pyrochlore Cd2O7Ta2, neutral missing O atom (4-fold site), supercell of 44 atoms / DFT-PBE / average nearest-neighbor outward relaxation at the defect site -0.014 angstrom / largest displacement of a host atom 0.021 angstrom
InGa3Al2Sb6 (space group P3m1), neutral Ga vacancy (site 2 of 3), 36-atom cell / DFT-r2SCAN / average nearest-neighbor outward relaxation at the defect site -0.263 angstrom / largest displacement of a host atom 0.278 angstrom
rock-salt CTa, neutral missing C atom, supercell of 32 atoms / DFT-r2SCAN / average nearest-neighbor outward relaxation at the defect site 0.022 angstrom / largest displacement of a host atom 0.022 angstrom
InGaS2 (space group R3m), neutral S vacancy (next to 3 Ga), 28-atom cell / PBE+D3(BJ) / average nearest-neighbor outward relaxation at the defect site -0.222 angstrom / largest displacement of a host atom 0.247 angstrom
Mo4S3Se4Te (space group Cm), neutral Te antisite on the Se site (site 4 of 4), supercell of 24 atoms / PBE+D3(BJ) / average nearest-neighbor outward relaxation at the defect site 0.043 angstrom / largest displacement of a host atom 0.054 angstrom
antifluorite Cl6K2Pt (space group Fm-3m), neutral missing Cl atom, supercell of 36 atoms / DFT-PBEsol / average nearest-neighbor outward relaxation at the defect site -0.080 angstrom / largest displacement of a host atom 0.206 angstrom
Mg4ZnO5 (space group R-3m), neutral Mg vacancy (site 2 of 2), 40-atom cell / DFT-PBE / average nearest-neighbor outward relaxation at the defect site 0.132 angstrom / largest displacement of a host atom 0.164 angstrom
NbSi4Ti3 (space group Pmmm), neutral Si antisite on the Ti site (site 2 of 3), supercell of 32 atoms / DFT-PBEsol / average nearest-neighbor outward relaxation at the defect site -0.003 angstrom / largest displacement of a host atom 0.156 angstrom